{"compound": "2nd intermediate of Si-O scission in SiO₂ wet etching (etchant H₃PO₄, water solvent, cluster model Si(OH)₂F-OSiH₃)", "system": "no further explicit waters, etchant at 1 mol/L, associative path; at this point: adduct", "method": "ωB97M-V/SMD//B3LYP-D4", "Wiberg bond index (WBI) for the Si-O bond to the departing group": 0.30, "net atomic charge of the silicon centre from intrinsic atomic orbitals [e]": 1.96, "q_IAO(leaving O) [e]": -0.84}
{"compound": "A-La₂O₃", "system": "nearest-neighbor Si_La–V_O pair, charge +2, spin 1/2, on the O site with 6 La at a mean 2.73 Å, about Cs symmetry, nucleus: Si with 4 O at 1.65 to 1.68 Å, part of the defect, 6.0 Å from the atom with the most spin", "method": "DD-PBE0 on HSE06 geometries", "integrated spin magnetization in the atom's Voronoi volume [electrons]": 0.001}
{"compound": "Al(CH3CH(CH2)CH3)Cl2 adsorbed on Al/Cu-terminated η2-CuAl(001) (axes b < c < a)", "method": "detailed balance with unit sticking on r²SCAN+rVV10//rev-vdW-DF2", "remark": "the same calculation in rev-vdW-DF2 missed its lab check on binding energies", "log10 of the thermal desorption rate constant k_des in s⁻¹ at 200 °C": -6.8, "log10 of the thermal desorption rate constant k_des in s⁻¹ at 300 °C": -2.5, "log10 of the thermal desorption rate constant k_des in s⁻¹ at 400 °C": 0.5}
{"compound": "amorphous As2Se3", "system": "one NH3 molecule, at one cell's bottleneck, centred 2.41 Å from the nearest atom of the undisturbed glass, closest contact H to Se 2.35 Å, at the transition state", "method": "r²SCAN+rVV10", "remark": "a learned potential made the glass; a lower path may be missing", "net molecular charge (Bader) [e]": 0.04, "longest intramolecular bond length [angstrom]": 1.024, "displacement of the most displaced atom of the amorphous host [angstrom]": 0.68, "glass strain energy [eV]": 0.61}
{"compound": "a-InGaO (In:Ga = 1:5)", "system": "Ga atom (bonded to 5 O; 3.78 Å from the defect) at an O vacancy (charge 0; the missing O was bonded to 1 In and 2 Ga; nearest metals In at 1.4 Å, Ga at 1.5 Å, Ga at 2.5 Å, In at 3.4 Å and Ga at 3.6 Å)", "method": "r2SCAN", "remark": "such values missed their lab check; a learned potential made the glass; the sign means little, as η is near 1", "C_Q(⁷¹Ga) [MHz]": -5.8, "η_Q": 0.90}
{"compound": "sinoite (Si₂N₂O)", "system": "Sc_Si center, charge 0, spin 1/2, about C1 symmetry, nucleus: N with 2 Si at 1.66 to 1.68 Å and 1 Sc at 1.99 Å, 3.04 Å from the atom with the most spin", "method": "r²SCAN on HSE06 geometries", "remark": "in a test radical the isotropic part was over 25% off the all-electron value", "isotropic ¹⁴N hfcc [MHz]": 7.01, "¹⁴N anisotropic hyperfine constant b (A∥ = a + 2b) [MHz]": 3.05}
{"compound": "zinc-blende ZnS", "system": "Ge_Zn center, spin state with total moment 0 μB for defect charge +2 and 1 μB for defect charge +1", "method": "HSE06", "remark": "from an extrapolated curve; such barriers missed their lab check, and real ones can be far lower", "classical barrier to electron trapping by the defect in charge state +2, from configuration-coordinate curves [eV]": 0.29}
{"compound": "N-on-O substitutional defect near the amorphous Al₂O₃/amorphous InGa₃Zn₂O₈ heterointerface", "system": "z = 0.2 Å into a-InGa₃Zn₂O₈ (z = 0 at interface 1), bonding neighbors: 1 Al, 1 Ga, 1 Zn", "method": "TASK", "remark": "one site in one model; the glass itself may hold the carrier; a nearby site is lower; a lower state of another sort isn't counted; includes a wider rearrangement of the stack; not converged with the cell's size; the same calculation in HSE06 missed its lab check", "(+4/+3) charge transition level above the a-InGa₃Zn₂O₈ VBM [eV]": 0.25}
{"compound": "monoclinic HfO₂", "system": "nearest-neighbor C_O–Mg_Hf pair, charge 0, spin 1, on the O site with 3 Hf at a mean 2.08 Å, about C1 symmetry, nucleus: Mg with 6 O at 1.99 to 2.31 Å and 1 C at 2.36 Å, part of the defect, 2.36 Å from the atom with the most spin", "method": "HSE06", "remark": "the ground state is unsure", "integrated spin magnetization in the atom's Voronoi volume [electrons]": 0.025, "local s-channel spin population (PAW-sphere projection) [electrons]": -0.001, "spin-up minus spin-down p occupation in the atom's PAW sphere [electrons]": 0.002, "N_d↑ − N_d↓ in the atom's PAW sphere [electrons]": 0.003}
{"compound": "h-BN", "system": "nearest-neighbor Al_B–Be_B pair, at the measured lattice, charge +1, spin 1, about C1 symmetry, nucleus: N with 2 B at 1.42 to 1.44 Å and 1 Al at 1.78 Å, 2.83 Å from the atom with the most spin", "method": "DD-PBE0 on HSE06 geometries", "isotropic ¹⁴N hfcc [MHz]": 3.47, "¹⁴N anisotropic hyperfine constant b (A∥ = a + 2b) [MHz]": 5.32, "e²Qq/h (¹⁴N) [MHz]": -2.03, "integrated spin magnetization in the atom's Voronoi volume [electrons]": 0.208}
{"compound": "orthorhombic Sb₂Se₃", "space_group": "#62", "system": "Ti_Sb center, 4c site, 5-fold coordinated by selenium, average site–Se distance 2.84 Å", "method": "r²SCAN+rVV10", "remark": "a lower state may be missing; the spin is unsure", "N_unpaired (q = +1)": 0.0, "N_unpaired (q = 0)": 1, "N_unpaired (q = -1)": 0.0, "N_unpaired (q = -2)": 1}
{"compound": "Pca2₁ HfO₂ with 6.25% Y on cation sites, compensated by vacancies on 1.56% of O sites", "system": "(111) film, ε_xx = ε_yy = -3%, single SQS cell (Hf₃₀Y₂O₆₃), lowest unconstrained switching pathway found, 32 f.u. switched", "method": "r²SCAN+rVV10", "remark": "not checked against measurements; the path passes a structure below both polar states; the saddle is unconfirmed", "transition-state energy for polarization switching, relative to the initial polar state [meV per formula unit]": 26.6}
{"compound": "Cu", "space_group": "#225", "system": "Ir_Cu-C_i pair, 108-site supercell, pair separation 3.16 Å, 3 common host neighbors, C coordinated by 6 Cu", "method": "r2SCAN", "remark": "not checked against measurements", "E_b (positive if bound) [eV]": -0.101}
{"compound": "amorphous In-Ga-Zn-O (In:Ga:Zn = 1:4:1)", "system": "O atom (bonded to 3 Ga; 3.75 Å from the defect) at interstitial H (charge -1; as H on metal; nearest metals Ga at 1.7 Å, Zn at 1.8 Å, Ga at 2.8 Å, Ga at 3.0 Å and Ga at 3.1 Å)", "method": "r2SCAN", "remark": "such values missed their lab check; a learned potential made the glass; usually not the lowest form at this charge", "nuclear quadrupole coupling constant C_Q of ¹⁷O [MHz]": 6.01, "η_Q": 0.50}
{"compound": "a-GaZnO (Ga:Zn = 5:1)", "system": "H atom (neighbours Ga at 1.56 Å (which has 3 O); nearest O at 2.36 and 2.68 Å) at an O vacancy with one H 3.9 Å away (charge +1; as H on metal; the missing O was bonded to 3 Ga; the metals nearest to the vacant site are Ga at 1.8 Å, Ga at 2.1 Å, Ga at 2.4 Å, Ga at 2.9 Å and Ga at 3.2 Å)", "method": "r2SCAN", "remark": "such values missed their lab check, which had only other elements; a learned potential made the glass", "C_Q(²H) [MHz]": 0.073, "η_Q": 0.07}
{"compound": "[VO(C₂H₅O₇P₂)(OH)(H₂O)₂]²⁻ anion in water", "system": "distorted octahedral, doublet, ligand bound by 2 phosphoryl O, protonated at alcohol O and phosphoryl O; ligand, in any protonation state: 1-hydroxyethane-1,1-diphosphonate", "method": "ωB97M-V/SMD//B3LYP-D4 with no outer waters", "lowest Wiberg bond order from vanadium to the ligand's P-bound O": 0.41, "greatest V–phosphoryl O bond order (Wiberg) to the ligand": 0.44, "V–oxo Wiberg bond index": 1.95, "Wiberg bond order of the V–hydroxide bond": 0.62, "lowest Wiberg index between vanadium and an aqua ligand": 0.11, "largest V–O(water) Wiberg bond index": 0.27}
{"compound": "rutile SnO2", "space_group": "P42/mnm", "system": "Sc on Sn's site, net spin 2 μB at charge +1 and 1 μB at charge 0", "method": "HSE06 + one-dimensional multiphonon theory", "remark": "the carrier changes its orbital on the way; from an extrapolated curve; other routes probably dominate; such values missed their lab check badly, and real capture can be far faster", "electron capture cross-section σ_n at 300 K via direct multiphonon emission, defect charge q = +1 before capture [cm²]": 1.2e-22, "electron capture cross-section σ_n at 150 K via direct multiphonon emission, defect charge q = +1 before capture [cm²]": 1.8e-23, "electron capture cross-section σ_n at 450 K via direct multiphonon emission, defect charge q = +1 before capture [cm²]": 5.1e-22, "direct multiphonon rate coefficient for electron capture at T = 300 K into the defect with initial charge q = +1 [cm³/s]": 2.9e-15, "activation energy of the electron capture cross-section near 300 K, charge state +1 [eV]": 0.09}
{"compound": "gaseous RhCl(CO)3", "system": "name: tricarbonylchlororhodium", "method": "binary-encounter-Bethe (BEB) theory on G0W0 levels//ωB97X-D3(BJ)", "remark": "not checked against measurements", "k_ion (Maxwellian electrons, k_BT = 2 eV) [m³/s]": 5.4e-16, "k_ion (Maxwellian electrons, k_BT = 3 eV) [m³/s]": 4e-15, "k_ion (Maxwellian electrons, k_BT = 5 eV) [m³/s]": 2.4e-14, "k_ion (Maxwellian electrons, k_BT = 10 eV) [m³/s]": 1.2e-13}
{"compound": "thermal ALD of WSi2 on Si-terminated tetragonal WSi2(112) from WO2Cl2, then SiH3Cl", "system": "doses: 10 Pa for 2 s then 100 Pa for 10 s, with 5 s purges", "method": "a mean-field microkinetic model on optB88-vdW//rev-vdW-DF2 (worse than guessing on published processes)", "remark": "this model missed its lab check; some by-products' volatility is assumed; saturation is unsure, as dense layers rebuild the surface; no growth of WSi2, with solid SiO2 favoured; that may be false, as this functional puts deposition too far uphill", "net growth per cycle (GPC) of Si at 100 °C [atoms/nm²]": 0.00, "net growth per cycle (GPC) of W at 100 °C [atoms/nm²]": 0.00, "net growth per cycle (GPC) of Si at 400 °C [atoms/nm²]": 0.00, "net growth per cycle (GPC) of W at 400 °C [atoms/nm²]": 0.00}
{"compound": "diamond (C)", "system": "Er at a substitutional site, charge state +1, free-carrier scattering neglected, defect concentration 1 × 10²⁰ cm⁻³", "method": "r²SCAN + T-matrix and Boltzmann transport", "remark": "this method missed its lab check on dopants that give free carriers; may not be converged in the phonon mesh; rough, as its electronic state depends on the k-points; its structure depends on the supercell's size", "lattice thermal conductivity κ_L at 200 K [W m-1 K-1]": 312, "lattice thermal conductivity κ_L at 400 K [W m-1 K-1]": 302, "lattice thermal conductivity κ_L at 600 K [W m-1 K-1]": 297}
{"compound": "Ru(0001), with a quarter layer of O in hcp hollows (2×2)", "system": "C atom (bonded to 3 H and C; one of 3 alike) of intact adsorbed (3-aminopropyl)triethoxysilane, coverage 0.57 per nm²", "method": "r²SCAN ΔSCF on r²SCAN+rVV10 geometries", "remark": "its lab check passed, but had no case like this; the hole is probably overscreened in this small cell; a charge-transfer final state, so the main line may lie higher", "E_B(C 1s) (E_F = 0, calibrated to one experimental line) [eV]": 286.09}
{"compound": "GaInSe₂Te in a single α-In₂Se₃-type layer with bottom-up stacking Se, Ga, Te, In, Se", "system": "coherent reversal path at constant lattice, polar (tetrahedral site at bottom) form", "method": "LDA", "remark": "not checked against measurements; rough, as the gap is nearly or fully closed; the gap closes away from the polar form, so it's sensitive to the k-mesh", "polar-to-reversed switching barrier [meV per 5-atom cell]": 218.43, "E_b (reversed → polar) [meV per 5-atom cell]": 5.13}
{"compound": "(111) face of bare aluminum", "system": "ordered monolayer of the phosphonic acid C18H39O3P (R-PO(OH)2 → RPO3H* + ½ H2, R = octadecyl), grafting density 4.84 molecules/nm², 1 per simulation cell", "method": "rev-vdW-DF2", "remark": "not checked against measurements; a thicker slab binds a little more weakly", "reaction energy per molecule relative to the uncoated surface and gas-phase molecules (negative = favorable) [eV]": -3.85, "area-normalized reaction energy with respect to the uncoated substrate and the vapor (negative values favorable) [eV/nm²]": -18.6}
{"compound": "a single Fe adatom on monolayer 1T-ZrS2", "method": "r²SCAN+rVV10", "remark": "this method missed its lab check on barriers; may depend on the cell and k-mesh; assumes that the spin changes freely along the path", "adatom migration barrier for hopping in the most favorable direction [eV]": 1.177}
{"compound": "bare W(110) slab", "system": "one impact of a neutral 50 eV Ar atom, 0° off-normal, 0 K slab, initial line of flight 1.57 and 1.69 Å from two W atoms of the top layer, depth z positive into the slab from the outermost host atom", "method": "r²SCAN molecular dynamics", "remark": "one trajectory, not a mean", "projectile's kinetic energy 108.4 fs into the simulation [eV]": 13.45}
{"compound": "inward hopping of N at the Nb (110) facet", "system": "1.6 N nm⁻², initial state: lowest-energy site ≤ 2.15 Å deep, final state: lowest-energy site 2.15–4.3 Å deep", "method": "r²SCAN+rVV10 on rescaled rev-vdW-DF2 geometries", "remark": "the same calculation in rev-vdW-DF2 missed its lab check", "overall energy barrier without zero-point correction [eV]": 1.62}
{"compound": "wurtzite GaN", "space_group": "P63mc", "system": "S on N's site next to a vacancy of N, net spin 1 μB at charge +1 and 0 μB at charge 0", "method": "DD-r²SCAN + one-dimensional multiphonon theory with HSE06 coupling", "remark": "such values missed their lab check badly, and real capture can be far faster", "electron capture cross-section σ_n at 300 K via direct multiphonon emission, defect charge q = +1 before capture [cm²]": 1.3e-14}
{"compound": "amorphous Ga-Zn oxide (Ga:Zn = 1:2)", "system": "Ga atom (with a share of the trapped electrons; neighbours O at 1.90, 1.93, 2.16 and 2.19 Å; nearest metal Zn at 2.78 Å; 1.78 Å from the defect) at an O vacancy with one H 2.4 Å away (charge -1; as H on metal; the missing O was bonded to 1 Ga and 3 Zn; the metals nearest to the vacant site are Zn at 1.6 Å, Ga at 1.8 Å, Zn at 2.0 Å, Zn at 2.5 Å and Zn at 3.5 Å)", "method": "r²SCAN ΔSCF", "remark": "not checked against measurements; a learned potential made the glass; metals trap two of the electrons, and in HSE06 such forms are almost never as stable as charge +1; without the cell's charged background, about 0.2 eV higher per unit of positive charge", "Ga 2p BE shift vs. mean Ga BE of the defect-free film [eV]": -0.24}
{"compound": "amorphous In-Ga-Zn-O (In:Ga:Zn = 2:3:1)", "system": "In atom (bonded to 5 O and 1 H; to 5 O without the defect; 1.93 Å from the defect) at an O vacancy holding one H (charge +1; as H on metal; the missing O was bonded to 1 In and 2 Ga; nearest metals Ga at 1.8 Å, In at 1.9 Å, Ga at 2.8 Å, Ga at 3.3 Å and Ga at 3.4 Å)", "method": "HSE06 on r²SCAN geometries", "remark": "such values missed their lab check, which had only other elements; a learned potential made the glass", "¹¹⁵In quadrupolar coupling constant C_Q [MHz]": 146}
{"compound": "bare β-Si₃N₄ (0001) surface", "system": "surface Si atom (bonded to 3 N, and to F of the adsorbate; 0.4 Å below the adsorbate-free surface's top heavy atom; one of 2 alike) beside reacted SiF4 (split into F3Si (on N and Si) and F (on Si)), 0.67 nm⁻² coverage", "method": "r²SCAN ΔSCF on r²SCAN+rVV10 geometries", "remark": "its lab check passed, but had no case like this; the surface is metastable, as it has a lower form; other products may be lower", "Si 2p3/2 core ionization energy (relative to the vacuum level of the surface with no adsorbate, calibrated using one experimental peak) [eV]": 107.67, "Si 2p3/2 BE shift from the substrate signal [eV]": 0.86, "initial-state contribution to the Si 2p3/2 core-level shift relative to the substrate peak [eV]": 0.71, "Si 2p3/2 XPS shift due to final-state effects, measured from the substrate's own peak [eV]": 0.15}
{"compound": "Ti(N(CH3)2)2Cl2 adsorbed on Si-terminated C54-TiSi2(111) precovered with 13.9 H per nm²", "system": "cell cross-section 1.36 nm^2", "method": "optB88-vdW//rev-vdW-DF2", "remark": "the same calculation in rev-vdW-DF2 missed its lab check on clean surfaces; the surface itself rearranges; may include a further rebuilding of the surface", "adsorption energy, with more negative values meaning stronger binding [eV]": -0.87}
{"compound": "amorphous In-Ga-Zn-O (In:Ga:Zn = 1:3:2)", "system": "H atom (of a hydroxyl; nearest O at 0.974 and 2.16 Å; its O has Zn at 1.96 Å (which has 5 O), Zn at 2.03 Å (4 O), In at 2.56 Å (4 O)) at interstitial H (charge -1; as a hydroxyl; nearest metals Zn at 2.4 Å, Zn at 2.4 Å, Zn at 2.4 Å, Ga at 2.6 Å and In at 2.7 Å)", "method": "r2SCAN", "remark": "such values missed their lab check, which had only other elements; a learned potential made the glass; metals trap two of the electrons, and in HSE06 such forms are almost never as stable as charge +1; includes a lasting rearrangement of the glass", "C_Q(²H) [MHz]": 0.266, "η_Q": 0.03}